gaseous CrO2(OiPr)2, name: diisopropoxodioxochromium by binary-encounter-Bethe (BEB) theory on G0W0 levels//ωB97X-D3(BJ) (remark: not checked against measurements) → maximum total ionisation cross section by electron impact 26.6 Å², electron energy at which the ionization cross section peaks 84 eV
SiI3OCH(CH2N(CH3)2)(CH3) adsorbed on NiSi(010) with mixed Ni/Si termination (lattice axes ordered b < a < c) by optB88-vdW//rev-vdW-DF2 (remark: the same calculation in rev-vdW-DF2 missed its lab check on binding energies; the surface itself rearranges) → ΔG_ads (harmonic approximation, 200 °C, 10 Pa) -0.22 eV, ΔG_ads (harmonic approximation, 300 °C, 10 Pa) 0.10 eV, ΔG_ads (harmonic approximation, 400 °C, 10 Pa) 0.42 eV